| Crystal | Space group | Case | Theory | Remark | Result |
|---|---|---|---|---|---|
| β-Si3N4(0001) with 6.0 NH2 and 6.0 NH per nm² | - | band of the antisymmetric Si-N stretch of NH bonded to two Si (one mode per cell) at the reacting site before the step N-H* + MoCl5 → N-MoCl4* + HCl, 1.5 nm² cell | PBEsol | not checked against measurements; less sure, as it couples to atoms that were held | surface-normal component of the infrared intensity per cell 2.7 km/mol |
| +2 charged peroxide defect (self-trapped holes) in melt-quenched amorphous InGaZnO4 (3 K/ps) | - | within a few Å of an O atom contributing to the VBM, initially fourfold coordinated by Zn (1.89, 1.94, 1.99, 2.10 Å) | r2SCAN | a learned potential made the glass; not checked against measurements, and a related check on crystals missed; one site in one model | E_CBM - E(+2/0) 1.31 eV; E(+2/0) - E_VBM 0.04 eV |
| alpha-quartz SiO2 | P3221 | C on Si's site next to interstitial Cu, charge 0, spin 1/2, about C2 symmetry, nucleus: O with 1 Si at 1.58 Å and 1 Cu at 1.78 Å, 1.78 Å from the atom with the most spin, mean of 2 alike | r²SCAN on HSE06 geometries | in a test radical the isotropic part was over 25% off the all-electron value | isotropic ¹⁷O HFCC -31.4 MHz; anisotropic ¹⁷O hyperfine coupling constant b (A∥ = a + 2b) -15.4 MHz |
| the reaction MoCp(CO)* → Mo(Cp)* + CO* on Mo(111) | - | - | optB88-vdW//rev-vdW-DF2 | the same calculation in rev-vdW-DF2 missed its lab check | Ea from the adsorbed reactant 0.10 eV |
| RhAl | Pm-3m | freestanding nanowire (growth direction [111], diameter 0.96 nm), 28 atoms per unit cell, composition Al14Rh14, T = 300 K, transport along the wire axis | RPBE on rescaled r²SCAN geometries | not checked against measurements | ballistic conductance 4.76 G₀; ballistic conductance normalised to cross-sectional area 0.501 ×10¹⁵ S/m²; ballistic conductance per unit area relative to bulk 1.17; relative conductivity σ/σ_bulk (constant-τ approximation, same τ for both) 0.363 |
| atomic H adsorbed on Ru(10-15) precovered with 11.8 O per nm² | - | 1.35 nm² cell | rev-vdW-DF2 | the search may have missed a lower arrangement of the layer | q_ads (Bader) -0.21 e; adsorption-induced work function change -0.15 eV; harmonic ν_max of the adsorbate 1271 cm⁻¹ |
| amorphous HfO2 with 6.7 OH per 100 Å² of surface | - | reaction O-H* + Hf(NMe2)4 → O-Hf(NMe2)3* + HNMe2 (Hf(NMe2)4 = tetrakis(dimethylamido)hafnium) at a full inhibitor layer of (diethylamino)trimethylsilane (bound by SiMe3(NEt2) + H* → SiC3H9* + C4H11N; 2.5 per nm²), less one molecule per cell,, in-plane cell area 1.19 nm², pressure of the gas 10 Pa | transition-state theory on HSE06-D3(BJ)//r²SCAN+rVV10 | not checked against measurements; from a constrained structure, not a true saddle; includes a rearrangement of the surface; one patch of a glass that a learned potential made; the top may be a constrained point on the way into the layer; with estimated vibrations | log10 of the site-normalized net reaction rate in s⁻¹ at 150 °C, with competing channels neglected 4.1; log10 of the site-normalized net reaction rate in s⁻¹ at 250 °C, with competing channels neglected 4.1; log10 of the site-normalized net reaction rate in s⁻¹ at 350 °C, with competing channels neglected 3.5 |
| Cl⁻ formation from gas-phase GaCl2I⁻ by neutral loss of GaClI | - | - | ωB97M-V//ωB97X-D3(BJ) | not checked against measurements | dissociation energy at 0 K 2.45 eV |